DFT results

At the B3LYP-D4/C-PCM with 12 explicit outer waters level, [Ti(C2H6O7P2)(H2O)4]⁺(aq) (octahedral, doublet, ligand bound by 2 phosphoryl O, protonated at alcohol O and phosphoryl O ×2; ligand, in any protonation state: 1-hydroxyethane-1,1-diphosphonate) shows a ⟨r(Ti–O_phosphoryl)⟩ of 2.002 angstrom, a mean titanium–oxygen distance for inner-sphere water ligands of 2.097 angstrom, a hydrogen-bond number NHB (donor: solute, acceptor: outer waters) of 9 and a number of hydrogen bonds donated to the solute by outer-shell water molecules of 7.